crystal	symmetry	system	functional	remark	result
trigonal Re2S3Se	P3m1	on the lattice of W2S3Se	PBE+D3(BJ)	-	density of states within about 0.2 eV of the Fermi energy 0.790 states/eV per atom; spin polarization near the Fermi level 12.99 %; maximum site-projected spin moment 0.251 Bohr magnetons
cubic Li-Ca-Ag-Al compound LiCaAgAl	F-43m	at 10 GPa	PBEsol	-	density of states within about 0.2 eV of the Fermi energy 0.523 states/eV per atom; mean Fermi velocity ⟨vF⟩ 4.646 10⁵ m/s
hexagonal hafnium tungsten nitride (HfWN2)	P-6m2	+2% biaxial strain in the (10-10) plane, other dimensions held	r2SCAN	-	density of states within about 0.2 eV of the Fermi energy 0.084 states/eV per atom; strain energy 19.85 meV/atom; mean in-plane stress σ∥ (positive = tensile) 13.86 GPa
Re2Pb	I4/mmm	-	SCAN	-	density of states within about 0.2 eV of the Fermi energy 0.642 states/eV per atom; mean Fermi velocity ⟨vF⟩ 4.778 10⁵ m/s
rhombohedral ReSTe	R3m	at 2 GPa	PBE+D3(BJ)	-	density of states within about 0.2 eV of the Fermi energy 0.719 states/eV per atom; mean Fermi velocity ⟨vF⟩ 3.364 10⁵ m/s
Hf3ZrN2	Amm2	-	TPSS	-	density of states within about 0.2 eV of the Fermi energy 0.425 states/eV per atom
orthorhombic Rh-Cu-Al compound RhCuAl4	Cmmm	at 15 GPa	PBEsol	-	density of states within about 0.2 eV of the Fermi energy 0.377 states/eV per atom
tetragonal Th-Al compound Th3Al2	P4/mbm	+3% biaxial strain in the (001) plane	r2SCAN	-	density of states within about 0.2 eV of the Fermi energy 1.119 states/eV per atom; strain energy 17.60 meV/atom; mean in-plane stress σ∥ (positive = tensile) 3.466 GPa
Au4In3Sn	Pmm2	+3% biaxial strain in the (010) plane	PBE	doubtful: the k-mesh, or the interpolation on it, may be too coarse	density of states within about 0.2 eV of the Fermi energy 0.330 states/eV per atom
tetragonal Ru-Ir-Ni compound RuIrNi	I4mm	on the lattice of RuCoNi	WC	-	density of states within about 0.2 eV of the Fermi energy 1.156 states/eV per atom; mean Fermi velocity ⟨vF⟩ 4.206 10⁵ m/s
orthorhombic W-Ru-Ir compound WRu4Ir	Amm2	-3.6% uniaxial strain along [100]	revTPSS	-	density of states within about 0.2 eV of the Fermi energy 0.792 states/eV per atom; strain energy 33.37 meV/atom; uniaxial tensile stress (negative in compression) -21.59 GPa
hexagonal W-Mo-Ni compound WMo3Ni4	P-6m2	-	PBE	-	density of states within about 0.2 eV of the Fermi energy 1.013 states/eV per atom